DFT results

CaIr₂LaSn₂ [P4mm] by r2SCAN → density of states within about 0.4 eV of the Fermi energy 0.500 states/eV per atom, highest zone-center phonon frequency of the computed cell 204.3 cm^-1
Ag₂KSb [Fm3̄m] by PET-OMat-S (machine-learned potential) → lowest zone-centre optic mode frequency (negative when imaginary) -27.53 cm^-1
ordered Sc₀.₅In₀.₂₅Ga₀.₂₅N [Amm2], uniaxially strained by -3.6% along [100] by PBEsol → V/N 13.6 A^3/atom
LaPd2Sn2 [C2/m] by r2SCAN → formation energy from the elements -0.84 eV/atom
H₆PdSr [R3̄m], uniaxially strained by -1.5% along [0001] by r2SCAN → lowest zone-centre optic mode frequency (negative when imaginary) 89.53 cm^-1, direction-averaged optical dielectric constant 4.891, mean long-wavelength refractive index 2.212, birefringence (n_e − n_o) 0.059
I₆K₂LaTl [R3] by PET-OMAD-S (machine-learned potential) → Hill shear modulus 2.77 GPa, VRH Young's modulus 7.70 GPa, elastic modulus C11 16.98 GPa, elastic modulus C12 11.19 GPa, elastic modulus C13 9.93 GPa, elastic modulus C33 11.74 GPa
La₂PdPt [Amm2] by PET-OMAD-S (machine-learned potential) (remark: doubtful: it relaxed to a cell whose proportions differ from the given one's by over 8%) → formation energy from the elements -1.02 eV/atom
palladium diantimonide (PdSb₂) [Fm3̄m] by SevenNet-l3i5 (machine-learned potential) → formation energy from the elements -0.24 eV/atom
PtTeY₂ [R3̄m] by r²SCAN+SOC → V/N 27.1 A^3/atom
cesium silver bismuth bromide (Cs₂AgBiBr₆) [Fm3̄m], under 6 GPa by r2SCAN → V/N 31.2 A^3/atom
ordered ZrCuSiAs₀.₅P₀.₅ [P4mm] by HSE06 → bulk modulus 139 GPa
CdMg₂S₂Se₄Zn₃ [P1], -3% biaxial strain parallel to (100) by HSE06 (remark: without LO-TO splitting) → highest-frequency Γ mode without LO–TO splitting 369 cm^-1
2H-zinc selenide, uniaxially strained by +0.5% along [112̄0] by PBEsol+U → lowest zone-centre optic mode frequency (negative when imaginary) 51.64 cm^-1, direction-averaged optical dielectric constant 7.053, mean long-wavelength refractive index 2.656; vs experiment: unstrained ZnSe (F-43m): refractive index 2.62; unstrained ZnSe (cubic, F-43m): electronic permittivity 5.9
Au2NiIn [I-4m2], on the lattice of Au2AgIn by BLYP → net spin moment 0.00 μB per atom
Nb3TiC2N2 [Pmm2] by PBEsol (remark: without LO-TO splitting) → highest-frequency Γ mode without LO–TO splitting 701 cm^-1
ordered BBr₀.₅I₂.₅ [Pm], under 6 GPa by B1WC → theoretical band gap 2.81 eV
AgLaO₂ [P6₃/mmc] by r2SCAN → V/N 16.0 A^3/atom
ordered HgSn₀.₅Si₀.₅As₂ [I4̄], +2% biaxial strain parallel to (001) by PET-MAD-S 1.6 (machine-learned potential) → lowest zone-centre optic mode frequency (negative when imaginary) 34.66 cm^-1
PtSe₈SnTi₂ [P2/m] by HSE06+D3(BJ) → formation energy from the elements -0.78 eV/atom
InAl3SbAs3 [P3m1] by HISS+SOC → theoretical direct gap E_g,dir 1.220 eV
ordered HgS₀.₅Se₀.₂₅Te₀.₂₅ [I4̄] by r2SCAN → V/N 29.1 A^3/atom
hcp Pt [P63/mmc] by HSE06 (remark: doubtful) → density of states within about 0.2 eV of the Fermi energy 1.045 states/eV per atom
CoRuAg [I4mm] by PBEsol → net spin moment 0.06 μB per atom
Sc3C2 [R-3m] by SevenNet-0 (machine-learned potential) → lowest zone-centre optic mode frequency (negative when imaginary) 127.0 cm^-1
CdCu₂HfSe₂Te₂ [Fmm2], +0.5% biaxial strain parallel to (001) by HSE06 → theoretical direct gap E_g,dir 1.703 eV
ordered EuGa₀.₅Al₀.₅ [R3m] by HSE06+D3(BJ) → lowest zone-centre optic mode frequency (negative when imaginary) 82.98 cm^-1
Pt6CuSb [Fm-3m] by vdW-DF-C09 (remark: without LO-TO splitting) → highest-frequency Γ mode without LO–TO splitting 200 cm^-1
Sb3AlNAs3 [Cm], -3% biaxial strain in the (001) plane by LDA → V/N 22.9 A^3/atom
Ba4Y3LuO10 [Cm] by r2SCAN → V/N 18.4 A^3/atom
ordered Rb₁.₅K₀.₅N₂F [Cm] by AM05 → density of states within about 0.4 eV of the Fermi energy 0.414 states/eV per atom
IrNi₂PdSi₂ [P4mm] by vdW-DF3-opt2 → density of states within about 0.2 eV of the Fermi energy 0.354 states/eV per atom
MgLaPd2Ga [I-4m2] by r2SCAN → formation energy from the elements -0.75 eV/atom